Simulation summary

## Sr2CaTi3O9 (Fmm2)
r2SCAN results
electron effective mass along the a axis: 0.56 mₑ
effective electron mass in the c direction: 0.65 mₑ
electron effective mass along the b axis: 3.4 mₑ

## MoTe2 (Cmce)
r²SCAN+rVV10 results
electron effective mass along the b axis: 0.62 mₑ
effective electron mass in the c direction: 0.69 mₑ
electron effective mass along the a axis: 0.73 mₑ

## Ag2Sc2TiS6 (No. 162)
r2SCAN results
conduction-band effective mass parallel to the ab plane: 0.69 mₑ
effective electron mass in the c direction: 1.1 mₑ

## CdSeCl (No. 10)
r²SCAN+rVV10 results
electron effective mass along the b axis: 0.41 mₑ
electron m* at 3° relative to [101]: 0.46 mₑ
electron m* at 18° relative to [10−1]: 0.54 mₑ